amorphous InGaZnO4 of low density (5.53 g/cm³), Ga atom (bonded to 5 O; 2.97 Å from the defect) at an O vacancy holding one H (charge -1; as H on metal; the missing O was bonded to 3 In and 1 Ga; nearest metals Ga at 1.9 Å, In at 2.6 Å, In at 2.7 Å, In at 3.1 Å and Ga at 3.2 Å) | LAK on r2SCAN geometries (remark: such values missed their lab check; a learned potential made the glass; metals trap two of the electrons, and in HSE06 such forms are almost never as stable as charge +1; includes a lasting rearrangement of the glass) | quadrupole coupling C_Q of ⁷¹Ga 24.2 MHz